First-principles data

compound  symmetry  case  functional  remark  result
thermal ALD of MoSi$_{2}$ on Si-terminated tetragonal MoSi$_{2}$(112) using MoO$_{2}$Br$_{2}$ and then Si$_{3}$H$_{8}$  -  doses: 10 Pa for 2 s then 100 Pa for 10 s, with 5 s purges  a mean-field microkinetic model on r2SCAN+rVV10//rev-vdW-DF2 (worse than guessing on published processes)  this model missed its lab check; some by-products' volatility is assumed; saturation is unsure, as dense layers rebuild the surface; no growth of MoSi2, with solid SiO2 favoured; that may be false, as this functional puts deposition too far uphill  net growth per cycle (GPC) of Mo at 400 °C 0.00 atoms/nm²; net growth per cycle (GPC) of Si at 400 °C 0.00 atoms/nm²
the gas-phase reaction BCl3(NH3) → BCl3 + NH3  -  -  a collision-limit estimate on r2SCAN-D4//PBE0-D3(BJ)  not checked against measurements  log10 of the upper-bound first-order rate constant (s⁻¹) in the high-pressure limit at 200 °C 7.1; log10 of the upper-bound first-order rate constant (s⁻¹) in the high-pressure limit at 300 °C 8.9; log10 of the upper-bound first-order rate constant (s⁻¹) in the high-pressure limit at 400 °C 10.2
YPt2B  P6222  r2SCAN structure  LAK + Boltzmann transport with a constant mean free path  not checked against measurements  orbital MR (B ⊥ I, Bλ = 100 T nm, three-axis average) 2.4 %; orbital MR (B ⊥ I, Bλ = 1000 T nm, three-axis average) 87 %; orbital LMR at B × MFP = 100 T nm (mean of three axes) 0.67 %; orbital LMR at B × MFP = 1000 T nm (mean of three axes) 13 %
reaction SiH4* → SiH3* + H* on Ni/Si-terminated NiSi(111) precovered with 1.9 acac per nm²  -  1.54 nm² cell, acac: acetylacetonate  optB88-vdW//rev-vdW-DF2  the same calculation in rev-vdW-DF2 missed its lab check on clean surfaces' barriers  transition-state energy relative to the adsorbed reactant 0.30 eV; activation energy of the reverse reaction from the separately adsorbed products 1.28 eV; energy of the activated complex relative to the reactant in the gas phase -0.09 eV
alpha-quartz silica  -  carbon replacing silicon adjacent to gallium replacing silicon, charge 0, spin 1/2, about C1 symmetry, nucleus: O with 2 Si at 1.60 to 1.62 Å, 2.58 Å from the atom with the most spin  DD-PBE0 on HSE06 geometries  -  isotropic ¹⁷O HFCC -4.45 MHz; oxygen-17 anisotropic hyperfine constant b, defined by A∥ = a + 2b -6.93 MHz; eQV_zz/h at the ¹⁷O nucleus -5.48 MHz; N↑ − N↓ in the atom's Voronoi cell 0.033 electrons
amorphous Al2O3 with 7.2 OH per nm²  -  reaction Ru(tmm)(CO)3 → Ru(tmm)(CO)2* + CO (Ru(tmm)(CO)3 = tricarbonyl(trimethylenemethane)ruthenium) at a full inhibitor layer of (dimethylamino)trimethylsilane (bound by SiMe3(NMe2) + H* → SiC3H9* + C2H7N; 2.7 per nm²), 1.11 nm² cell, gas at 10 Pa  transition-state theory on HSE06-D3(BJ)//r2SCAN+rVV10  not checked against measurements; a higher saddle may lie on the way; from a constrained structure, not a true saddle; one patch of a glass that a learned potential made; the slab has a lower form; with estimated vibrations  k$_{B}$ T² d ln k/dT for the reaction from the adsorbed state at 250 °C 3.30 eV; log10 of the first-order rate constant for reaction of the adsorbed species, in s⁻¹, at 250 °C -18.4; base-10 logarithm of the reactive sticking coefficient, 250 °C -30.3
wurtzite Al0.67Sc0.33N with B on 12.5% of the cation sites  -  stress-free, one quasi-random Al26Sc16B6N48 cell, single domain  r2SCAN  the same calculation in r2SCAN+rVV10 missed its lab check  piezoelectric modulus d$_{33}$ 22.1 pm/V; piezoelectric modulus d$_{31}$ -7.7 pm/V; piezoelectric modulus d$_{15}$ -2.4 pm/V; effective d33,f of a film clamped by its substrate, along c 11.97 pm/V
reactant adduct of the vapor-phase abstraction step TiI4 + CH3 → TiI3 + CH3I  -  total electron spin 1/2  ωB97M-V//ωB97X-D3(BJ)  not checked against measurements  enthalpy minus the summed enthalpies of the isolated reactants, all at 298 K -0.7 kJ/mol
Si3N4 on the polar faces of Al0.25Ga0.75N  -  N atom (bonded to 3 Si at 1.74 to 1.82 Å; 1.8 Å from the defect's centre; 1.8 Å into the amorphous Si3N4 from the interface at the N face (000-1) of Al0.25Ga0.75N) at a Si dangling bond (backed by three N) (charge 0; spin moment 1 μB; 1.0 Å into the amorphous Si3N4 from the interface at the N face (000-1) of Al0.25Ga0.75N) in a stack  HSE06 ΔSCF  atoms' shifts narrowly missed their lab check; one small model of the interface; the mean of any spin-split line  change in the same atom's N 1s binding energy on introducing the defect -0.08 eV
an isolated pair of neutral H and Ge atoms  -  lowest electronic state found, relative to the separate atoms  scalar-relativistic r2SCAN  not checked against measurements  pair interaction energy at an interatomic distance of 0.6 Å 42.90 eV; pair interaction energy at an interatomic distance of 0.7 Å 25.67 eV; pair interaction energy at an interatomic distance of 0.8 Å 14.75 eV; pair interaction energy at an interatomic distance of 0.9 Å 7.823 eV; pair interaction energy at an interatomic distance of 1 Å 3.425 eV; pair interaction energy at an interatomic distance of 1.1 Å 0.661 eV
cubic PtSbS  P2$_{1}$3  crystal structure from r2SCAN  r2SCAN + Boltzmann transport with a constant mean free path  this method missed its lab check; the mean Hall coefficient's sign depends on the scattering that is assumed  initial slope dρ_H/dB of the ordinary Hall resistivity at 295 K (negative if electron-like) 4.55 ×10⁻¹⁰ m³/C
fluorite-type NbH2  Fm-3m  -  optB88-vdW//rev-vdW-DF2  not checked against measurements  heat of formation -0.25 eV atom⁻¹